Computed values

At the rev-vdW-DF2 level, CH2C(O)CHCO on the (111) surface of copper shows a shortest interfacial C–Cu bond, adsorbate C to surface Cu of 2.11 Å, a shortest interfacial O–Cu bond, adsorbate O to surface Cu of 2.04 Å, a C–H bond length in the adsorbate of 1.09 Å, a longest carbon-carbon bond length in the adsorbate of 1.49 Å and a maximum C-O bond length within the adsorbate of 1.28 Å.
At the scalar-relativistic r²SCAN level, a two-atom system of uncharged Li and Be in free space (lowest electronic state found, unrestricted calculation) shows a number of unpaired electrons (n_α − n_β) at r = 1.2 Å of 3, a number of unpaired electrons (n_α − n_β) at r = 1.3 Å of 1, a number of unpaired electrons (n_α − n_β) at r = 1.4 Å of 1, a number of unpaired electrons (n_α − n_β) at r = 1.5 Å of 1, a number of unpaired electrons (n_α − n_β) at r = 1.6 Å of 1 and a number of unpaired electrons (n_α − n_β) at r = 1.8 Å of 1.
According to rev-vdW-DF2, adsorbed NiI2 on Ni/Si-terminated NiSi(111) (remark: some starts fell apart, so it may be short-lived) has a ΔZPVE on adsorption of 0.02 eV, a Bader charge on the adsorbate (net) of -0.85 e, a Δφ on adsorption at 1.16 nm² per adsorbate of 0.08 eV and a highest harmonic vibrational frequency of the adsorbate of 221 cm⁻¹.
According to r²SCAN+rVV10, Pt_2 adsorbed on O-for-N substituted TiN(111) (the next N layer fully replaced by O) (most stable configuration found, no reaction with the surface) (remark: this method missed its lab check; rests on an intact structure that is metastable against reacting with the surface; an idealized termination) has a cluster binding energy per atom vs. separated adatoms on the surface (positive = bound) of 0.81 eV, an energy cost of splitting off one atom as an isolated adatom of 1.63 eV, an energy per metal atom referenced to the bulk phase of the metal of 3.50 eV and a per-atom atomization energy of the supported cluster, to free atoms and the bare surface of 2.61 eV.
At the DD-PBE0 on HSE06 geometries level, As incorporated on the O sublattice in monoclinic HfO2 in P21/c, monoclinic (charge 0, spin 1/2, on the O site with 3 Hf at a mean 2.08 Å, about C1 symmetry, nucleus: O with 3 Hf at 2.02 to 2.27 Å, 2.64 Å from the atom with the most spin) (remark: this charge is never the stable one) shows an isotropic ¹⁷O HFCC of -19.3 MHz, an anisotropic ¹⁷O hyperfine coupling constant b (A∥ = a + 2b) of -11.1 MHz, an e²qQ/h for ¹⁷O of 0.76 MHz and a site spin magnetisation (Voronoi-cell integration) of 0.071 electrons.
At the HSE06 hybrid DFT level, N on C's site next to interstitial N in 4H-SiC in P63mc (4H polytype, charge +1, spin 1/2, on the quasi-cubic site of C, about Cs symmetry, nucleus: C with 1 N at 1.38 Å and 2 Si at 1.80 Å, with the most spin) shows an isotropic HFCC for ¹³C of 64.8 MHz, an anisotropic ¹³C HFC A_aniso (A∥ = A_iso + 2A_aniso) of 63.8 MHz, a site spin magnetisation (Voronoi-cell integration) of 0.662 electrons, a net s-electron spin within the atom's projector augmented-wave sphere of 0.021 electrons and a l = 1 component of the spin population in the atom's PAW sphere of 0.346 electrons.
At the DFT-LDA level, wurtzite AlN with Er on 4.17% of the cation sites (stress-free, one quasi-random Al46Er2N48 cell) (remark: not checked against measurements) shows a unit-cell dimension a of 3.115 Å and a lattice constant c of 4.969 Å.
At the r2SCAN meta-GGA level, Be migration by the interstitial mechanism in diamond-cubic Ge in Fd-3m (path: the lowest for long-range travel, charge +2) (remark: this method missed its lab check) shows a migration energy E_m at ΔV/V_0 = -1.5% (hydrostatic) of 0.113 eV, a migration energy E_m at ΔV/V_0 = +1.5% (hydrostatic) of 0.153 eV, a migration energy at -2% biaxial strain in the (001) plane for the most favorable orientation of 0.093 eV, a migration energy at +2% biaxial strain in the (001) plane for the most favorable orientation of 0.159 eV, a migration energy at -1% strain under uniaxial stress along [110], most favorable orientation of 0.135 eV and a migration energy at +1% strain under uniaxial stress along [110], most favorable orientation of 0.152 eV.
At the rev-vdW-DF2 level, SiBr2N(CH3)2(a) → SiBrN(CH3)2(a) + Br(a) on the Si-terminated (110) face of Mo3Si (remark: this method missed its lab check; no saddle was found on the path) shows a barrier along the proposed path, relative to the adsorbed reactant of 0.23 eV.
According to HSE06 on r²SCAN geometries, an O atom (bonded to 3 In and 1 Zn; 3.71 Å from the defect) at interstitial H (charge +1; as a hydroxyl; nearest metals Zn at 2.3 Å, Zn at 2.3 Å, Zn at 2.7 Å, Zn at 2.7 Å and Ga at 2.8 Å) in amorphous In-Ga-Zn oxide (In:Ga:Zn = 2:1:3) (remark: such values missed their lab check; a learned potential made the glass) has a ¹⁷O quadrupolar coupling constant C_Q of 3.65 MHz.
According to rev-vdW-DF2, CO2 adsorbed on Mo(110) with a precoverage of 7.1 CO nm⁻² (supercell area of 1.12 nm²) has a shortest interfacial O–Mo bond, adsorbate O to surface Mo of 2.13 Å, a shortest interfacial C–Mo bond, adsorbate C to surface Mo of 2.12 Å and a maximum O-C bond length within the adsorbate of 1.36 Å.
At the RPBE on rescaled r²SCAN geometries level, a freestanding 1.81-nm-thick (110)-oriented thin film of MoSi2 in I4/mmm, tetragonal (8-layer slab at 300 K, current in the [1-10] direction) (remark: not checked against measurements) shows a G_ball/W of 6.79 G₀/nm, a specific ballistic conductance G_b/A of 0.288 ×10¹⁵ S/m², a (G_bal/A)/(G_bal/A)_bulk of 2.48 and an electrical conductivity normalized to the bulk value for the same constant relaxation time of 1.48.